intermetallic Rb₂CuBi in Cmcm, no. 63 by DFT (PBEsol) -> frequency of the lowest Γ-point optical mode (negative values denote imaginary frequencies) 11.77 cm⁻¹
Bi₄S₃Sb₂ in P3̄m1, no. 164 by HSE06+D3 -> frequency of the lowest Γ-point optical mode (negative values denote imaginary frequencies) -55.83 cm⁻¹
strontium nickel silicide (SrNi₂Si₂) in I4/mmm, no. 139, -1.2% biaxial strain in the (001) plane by MACE-MPA-0 (machine-learned potential) -> frequency of the lowest Γ-point optical mode (negative values denote imaginary frequencies) 104.6 cm⁻¹
AsGaInSb in P3m1, no. 156 by r2SCAN meta-GGA -> frequency of the lowest Γ-point optical mode (negative values denote imaginary frequencies) 27.44 cm⁻¹